Task: estimate the GGA-PBEsol result for Ir<sub>3</sub>Ge<sub>7</sub> [Im-3m].
Answer: magnetization M 0.00 μB/atom

Task: estimate the r²SCAN result for KSr<sub>15</sub>MgAl<sub>7</sub>Nb<sub>8</sub>O<sub>46</sub>(O<sub>2</sub>) [Cm].
Answer: formation energy per atom -3.18 eV atom⁻¹

Task: estimate the DD-r²SCANH with spin-orbit coupling result for GaSiTe [R-3m].
Answer: theoretical electronic band gap 1.20 eV

Task: estimate the HSE result for zinc disulfide [Pnnm].
Answer: average volume per atom 18.1 Å³ per atom

Task: estimate the r²SCAN result for Nb4Pd7Mo8Se8S16 [R3m].
Answer: shear modulus G 36 GPa and Young's modulus (Y) 94 GPa

Q: What does r²SCAN+rVV10 give for Lu<sub>2</sub>YScC<sub>3</sub> [P222<sub>1</sub>]?
A: The shear modulus G is 46 GPa and the Young's modulus (Y) is 118 GPa.

Q: What does GGA-PBEsol give for LaErPt4 [F-43m]?
A: The average volume per atom is 18.7 Å³ per atom.

Task: estimate the vdW-DF-cx result for monoclinic AgSeO₃ [C2/m, monoclinic].
Answer: average volume per atom 15.9 Å³ per atom

Q: What does HSE give for MgZn<sub>2</sub>SnPN<sub>5</sub> [P2<sub>1</sub>]?
A: The theoretical direct band gap is 3.09 eV and the theoretical E<sub>g</sub>^SOC is 3.01 eV.

Task: estimate the HSE result for Ag<sub>2</sub>BiIF<sub>4</sub> [P4/mmm].
Answer: average volume per atom 17.7 Å³ per atom

Q: What does r²SCAN+U give for InVO<sub>3</sub> [Pnma]?
A: The average volume per atom is 10.9 Å³ per atom.

Q: What does BEEF-vdW, on RPBE's structures give for the (001) Fe<sub>10</sub>Pd<sub>17</sub>Al<sub>3</sub> surface [Cmmm]?
A: The energy of adsorption E<sub>ad</sub> of oxygen at the BEEF-vdW level is -1.33 eV.

Task: estimate the r²SCAN result for Sc<sub>3</sub>Zr<sub>8</sub>WN<sub>12</sub> [C2/m].
Answer: formation energy per atom -1.86 eV atom⁻¹

Q: What does r²SCAN give for aluminum titanate [Cc]?
A: The formation energy per atom is -3.31 eV atom⁻¹.
When Al2TiO5 (Cmcm) is measured, the formation enthalpy is -2607 kJ/mol (298 K).

Q: What does r²SCAN give for La<sub>4</sub>Au<sub>3</sub>Ge [Pmm2]?
A: The density ρ is 9.09 g/cm³, the energy relative to competing phases is 32 meV per atom, the atomization energy per atom is 4.62 eV atom⁻¹ and the electronic DOS g(E<sub>F</sub>) is 0.77 per eV per atom.

Task: estimate the GGA-PBEsol result for aluminum [P4<sub>1</sub>32].
Answer: shear modulus G 16 GPa and Young's modulus (Y) 46 GPa
In experiments on Al (Fm-3m), the shear modulus is 26 GPa (typical value) and the Young's modulus is 70 GPa (bulk).

Q: What does HSE give for Cd<sub>5</sub>Zn<sub>7</sub>Se<sub>8</sub>S<sub>4</sub> [P1]?
A: The theoretical electronic band gap is 2.22 eV.

Q: What does r²SCAN give for the (10-14) surface of Hf3C [R-3m]?
A: The vacuum work function is 4.20 eV.

Task: estimate the r²SCAN+rVV10 result for K2Ba2Te3 [P213].
Answer: bulk modulus B<sub>0</sub> 26 GPa

Task: estimate the r²SCAN result for CaRuSi [P4/nmm].
Answer: shear modulus G 48 GPa and Young's modulus (Y) 118 GPa

Q: What does r²SCAN+rVV10 give for Hg<sub>30</sub>Be<sub>8</sub>SnTcSe<sub>40</sub> [P1]?
A: The shear modulus G is 16 GPa and the Young's modulus (Y) is 44 GPa.

Q: What does r²SCAN+U give for AgVO3 [R3m]?
A: The theoretical direct band gap is 2.20 eV.

Q: What does r²SCAN give for Mn<sub>4</sub>VN<sub>5</sub> [P4/nmm]?
A: The formation energy per atom is -0.71 eV atom⁻¹.

Q: What does r²SCAN+rVV10 give for CsBa<sub>6</sub>ScRu<sub>4</sub>O<sub>18</sub> [P-3m1]?
A: The maximum magnetic moment on an individual atom is 1.44 μ_B, the magnetic polarization J is 0.00 T and the energy change from FM to the most stable non-FM ordering is -66.6 meV per magnetic atom.